Calculations on NO* dissociation to N* + O* on Al-terminated ZrAl$_3$(110) (D0₂₃ structure) with harmonic transition-state theory on optB88-vdW//rev-vdW-DF2 (remark: the same calculation in rev-vdW-DF2 missed its lab check on barriers) yield a lg(k$_{fwd}$/s⁻¹) at 200 °C of 12.2, a lg(k$_{fwd}$/s⁻¹) at 300 °C of 12.4, a lg(k$_{fwd}$/s⁻¹) at 400 °C of 12.6 and a log₁₀(k_−1/s⁻¹), reverse step, per site with θ = 1 for each reacting adsorbate, T = 300 °C of -19.3. With harmonic transition-state theory on rev-vdW-DF2, we obtain for the surface reaction Si$_2$H$_6$* + Br* ⟶ SiH$_3$SiH$_2$* + HBr* over Si-terminated Mo$_3$Si(110) with 7.4 nm⁻² of preadsorbed Br (A = 1.35 nm²) (remark: this method missed its lab check on clean surfaces' barriers; the layer rearranges into a higher form than its reference, and a lower one may exist; the barrier may be too low, as DFT didn't follow the whole path) a log10 of the forward rate constant in site⁻¹ s⁻¹ at 200 °C and unit coverages of -2.5, a log10 of the forward rate constant in site⁻¹ s⁻¹ at 300 °C and unit coverages of -0.1 and a log10 of the forward rate constant in site⁻¹ s⁻¹ at 400 °C and unit coverages of 1.5.